DFT results

The reaction O-H* + VCl4 → O-VCl3* + HCl (first ligand exchange) on low-cristobalite SiO2(101) with 4.9 single silanol groups per square nanometre (1.63 nm² cell) was studied in transition-state theory on rev-vdW-DF2//r2SCAN+rVV10 (remark: r2SCAN+rVV10 missed its lab check on barriers), where its base-10 logarithm of the per-site rate (s⁻¹, per free site) of barrier crossing from the gas at 1 Torr and 100 °C equals -0.9, its base-10 logarithm of the per-site rate (s⁻¹, per free site) of barrier crossing from the gas at 1 Torr and 200 °C equals -0.7, its base-10 logarithm of the per-site rate (s⁻¹, per free site) of barrier crossing from the gas at 1 Torr and 300 °C equals -0.6, its base-10 logarithm of the per-site rate (s⁻¹, per free site) of barrier crossing from the gas at 1 Torr and 400 °C equals -0.5, its log10(k/s⁻¹) from the adsorbed state at 100 °C equals 5.7 and its log10(k/s⁻¹) from the adsorbed state at 200 °C equals 7.1.

The reaction GeCl2(g) + H* → GeHCl2* (insertion in a surface bond) at a surface Ge atom on Ge(111):H (1.25 nm² cell) was studied in transition-state theory on r2SCAN+rVV10 (remark: not checked against measurements), where its base-10 logarithm of the per-site rate (s⁻¹, per free site) of barrier crossing from the gas at 1 Torr and 300 °C equals -3.6, its base-10 logarithm of the per-site rate (s⁻¹, per free site) of barrier crossing from the gas at 1 Torr and 400 °C equals -2.8, its base-10 logarithm of the per-site rate (s⁻¹, per free site) of barrier crossing from the gas at 1 Torr and 500 °C equals -2.3, its log10(k/s⁻¹) from the adsorbed state at 300 °C equals 3.4, its log10(k/s⁻¹) from the adsorbed state at 400 °C equals 4.7 and its log10(k/s⁻¹) from the adsorbed state at 500 °C equals 5.7.

The reaction Si-H* + InCl3 → Si-InCl2* + HCl (ligand exchange on a hydrogen-ended surface) on H/Si(100)-(2×1) with one H at each end of every dimer (1.18 nm² cell) was studied in transition-state theory on HSE06-D3(BJ)//r2SCAN+rVV10 with a ωB97M-V cluster correction (remark: not checked against measurements; a higher saddle may lie on the way; other bonds change too), where its log10 reaction rate (s⁻¹ per free site, from the gas, 1 Torr, 100 °C) equals -5.5, its log10 reaction rate (s⁻¹ per free site, from the gas, 1 Torr, 200 °C) equals -4.0, its log10 reaction rate (s⁻¹ per free site, from the gas, 1 Torr, 300 °C) equals -3.0, its log10 reaction rate (s⁻¹ per free site, from the gas, 1 Torr, 400 °C) equals -2.2, its log10(k/s⁻¹) from the adsorbed state at 100 °C equals -4.3 and its log10(k/s⁻¹) from the adsorbed state at 200 °C equals -0.7.